## NH* on Ru(10-11)
rev-vdW-DF2 results
smallest bond length between N of the adsorbate and Ru of the surface: 2.12 angstrom
length of the N–H bond in the adsorbed state: 1.03 angstrom